Simulation summary

HSE06+D3(BJ) predicts that KrF2 in I4/mmm, #139 (at 4 GPa) has a calculated E_g^dir of 5.421 eV.
DFT (r2SCAN) predicts that Sn4Hg3PbSe2Te6 in Pm (remark: doubtful: it includes the strain energy of another functional's geometry) has a formation enthalpy of -0.23 eV atom⁻¹.
GFN1-xTB (tight binding) gives Ag2ZnCl4 in Aem2, #39 a frequency of the highest optical mode at Γ in the computed cell of 271.7 1/cm and a total-energy difference E − E(ordered I-4) of 31.29 meV atom⁻¹.
optB88-vdW gives MoPt2Al4 in R-3m, #166 a calculated band-gap energy of 0.00 eV.
DFT (r2SCAN) predicts that Al2Se3 in I4_1md, #109 has a Debye temperature derived from elastic moduli of 248.5 K.
DFT-PBEsol predicts that Sn2Cd3S3Se2 in Imm2, #44 has an average volume per atom of 29.4 Å3/atom.
DFT-PBEsol predicts that CoAgRu6 in P2/m, #10 has a lattice constant a of 4.626 Å, a lattice parameter b of 2.665 Å, a c of 8.864 Å, a density of 11.94 g/cc, a ⟨d_NN⟩ of 2.617 Å and a ∠(a, c) of the conventional cell of 100.2 °.
DFT-PBEsol predicts that MgS in P3m1, #156 has a CBM effective mass of 0.25 m_e.
hybrid DFT (HSE06) predicts that ScB3N4 in P-43m, #215 (P-42m order) has a lowest photon energy hν with α ≥ 10 μm⁻¹ of 4.944 eV, an optical reflectivity at a wavelength of 589 nm of 15.80 %, a refractive index n (λ = 589 nm) of 2.319, an extinction coefficient k at 589 nm of 0.000 and a refractive index n (λ = 193 nm) of 3.267.
DFT-PBEsol predicts that CdAs2 in I4_122, #98 (+1% biaxial strain in the (110) plane) has an average volume per atom of 25.0 Å3/atom.
vdW-DF2 predicts that AlSiO3 in P-31m, #162 (+0.5% biaxial strain in the (0001) plane) has a CBM effective mass of 0.47 m_e.
MS-PBEl gives TiCuB in P-3m1, #164 (-3% biaxial strain in the (0001) plane) (remark: doubtful: the average over energy may be far from the value at the Fermi level itself, and can even change the other way) a mean density of states in a window of roughly ±0.2 eV centred on E_F of 0.531 states/eV per atom.
mBJ gives KAsS3 in Immm, #71 (remark: doubtful) a m_h* (harmonic average over directions) of 1.434 m_e.
hybrid DFT (HSE06) gives Ru2FeAl in Fm-3m, #225 (-1.6% biaxial strain in the (110) plane) (remark: not the ground state) a calculated band-gap energy of 0.00 eV.
DFT (LDA) predicts that Ca2ZrPdO6 in Fm-3m, #225 has a formation enthalpy of -2.63 eV atom⁻¹.
HSE12s+SOC predicts that PdNiPtSi2 in Pmc2_1, #26 has a calculated band-gap energy of 0.00 eV.